First-principles data

compound & space group & functional & magnetic moment [μB/atom] \\
\hline
ZrGeP4 & I4/mcm & r²SCAN+rVV10 & 0.00 \\
sodium hydroxide & P4/nmm, No. 129 & r²SCAN+rVV10 & 0.00 \\
intermetallic Y₂Tc₃Ru & P6₃/mmc, No. 194 & r²SCAN & 0.00 \\
Heusler Co2FeIn & Fm-3m & r²SCAN & 1.38 \\
AlGaSiO₄ & Pna2₁, No. 33 & r²SCAN & 0.00 \\
BaRhH₂ (barium rhodium hydride) & Cmcm, No. 63 & r²SCAN+rVV10 & 0.00 \\
NaZr₂Te₆ (sodium zirconium telluride) & Pmm2, No. 25 & r²SCAN+rVV10 & 0.00 \\
Li2Ge2Te3 & Cm & r²SCAN & 0.00 \\
SrRh2Si2 & I4/mmm & r²SCAN & 0.00 \\
K₂HBr₅ & Fmmm, No. 69 & r²SCAN+rVV10 & 0.00 \\
LiPdCuSi & F-43m & r²SCAN & 0.00 \\
LiSr2NiN2 & Pmmm & HSE06 & 0.00 \\